r2SCAN gives Ta3Ru2Pt (Pmma) an avg. Im ε_inter for λ from 800 to 2500 nm of 42.

r2SCAN predicts that Ba3Pd9SbP2 (P-3m1, no. 164) has an avg. Im ε_inter for λ from 800 to 2500 nm of 23.

r2SCAN predicts that CaCuAs2 (Pnma, no. 62) has an avg. Im ε_inter for λ from 800 to 2500 nm of 18.

r2SCAN gives Sr4Pt3Zn (Pmm2, no. 25) an avg. Im ε_inter for λ from 800 to 2500 nm of 18.

r2SCAN gives Pd8Bi2S (Immm) an avg. Im ε_inter for λ from 800 to 2500 nm of 38.

r2SCAN predicts that NaCaPt2P2 (Pmc21) has an avg. Im ε_inter for λ from 800 to 2500 nm of 6.7.

r2SCAN predicts that Ba2PdPt2 (Immm, no. 71) has an avg. Im ε_inter for λ from 800 to 2500 nm of 26.

r2SCAN predicts that Tb2ReB6 (Pbam, no. 55) has an avg. Im ε_inter for λ from 800 to 2500 nm of 18.

r2SCAN+rVV10 predicts that chromium ditelluride (Cmce, no. 64) has an avg. Im ε_inter for λ from 800 to 2500 nm of 14.

r2SCAN predicts that Pt7Cu3 (C2/m, no. 12) has an avg. Im ε_inter for λ from 800 to 2500 nm of 79.

r2SCAN gives Hf2Rh3Sn (P-3m1, no. 164) an avg. Im ε_inter for λ from 800 to 2500 nm of 26.

r2SCAN+rVV10 predicts that TlCuAsSe3 (P21/m, no. 11) has an avg. Im ε_inter for λ from 800 to 2500 nm of 12.

r2SCAN predicts that Ag5Zn2Al (Pbam) has an avg. Im ε_inter for λ from 800 to 2500 nm of 23.

r2SCAN gives BaSrAl2Ge2 (P-3m1, no. 164) an avg. Im ε_inter for λ from 800 to 2500 nm of 8.1.

r2SCAN+U predicts that NaCuCoO4 (P2/m, no. 10) has an avg. Im ε_inter for λ from 800 to 2500 nm of 5.3.

r2SCAN predicts that YTa2Ga2 (I4/mmm, no. 139) has an avg. Im ε_inter for λ from 800 to 2500 nm of 17.

r2SCAN predicts that NiRu3As8 (P2/m, no. 10) has an avg. Im ε_inter for λ from 800 to 2500 nm of 10.

r2SCAN predicts that ZrAgGa (P-62m, no. 189) has an avg. Im ε_inter for λ from 800 to 2500 nm of 33.

r2SCAN predicts that Pt5Au (P4/mmm, no. 123) has an avg. Im ε_inter for λ from 800 to 2500 nm of 61.

r2SCAN gives LaY2MgN (P4/mmm, no. 123) an avg. Im ε_inter for λ from 800 to 2500 nm of 20.

r2SCAN gives BaRh6Sb4 (P-6m2) an avg. Im ε_inter for λ from 800 to 2500 nm of 26.

r2SCAN gives Pd2RhS2 (Ibam, no. 72) an avg. Im ε_inter for λ from 800 to 2500 nm of 29.

r2SCAN predicts that Zr5Ge2Te2 (Cmce, no. 64) has an avg. Im ε_inter for λ from 800 to 2500 nm of 40.

r2SCAN predicts that Pd15ZnBi4 (P4/mmm, no. 123) has an avg. Im ε_inter for λ from 800 to 2500 nm of 39.

r2SCAN gives YRu6P4 (P-6m2, no. 187) an avg. Im ε_inter for λ from 800 to 2500 nm of 33.

r2SCAN gives Hf4CuIn (P4/mmm, no. 123) an avg. Im ε_inter for λ from 800 to 2500 nm of 30.

r2SCAN+rVV10 predicts that CaCrC (P4/nmm, no. 129) has an avg. Im ε_inter for λ from 800 to 2500 nm of 25.

r2SCAN+rVV10 predicts that La3BiN (Pm-3m, no. 221) has an avg. Im ε_inter for λ from 800 to 2500 nm of 20.

r2SCAN gives Ca2Cu2Si3 (Cmcm) an avg. Im ε_inter for λ from 800 to 2500 nm of 15.

r2SCAN predicts that BaYPt2 (P4/mmm, no. 123) has an avg. Im ε_inter for λ from 800 to 2500 nm of 10.

r2SCAN predicts that Mg6PdAu5 (Immm, no. 71) has an avg. Im ε_inter for λ from 800 to 2500 nm of 25.

r2SCAN gives CaAlSn2 (I4/mmm, no. 139) an avg. Im ε_inter for λ from 800 to 2500 nm of 18.